Within PET-MAD-S 1.6 (machine-learned potential), the (100) surface of InCl [Cmcm] (8.6 Å film) is found to have a surface energy of 0.2 J/m2.